Calculated properties

Sc3Ta2NbC6 (C2/m), (010) surface, 14.3 Å film / MS-PBEl (remark: doubtful: it includes the strain energy of another functional's geometry) / surface energy 3.04 J/m²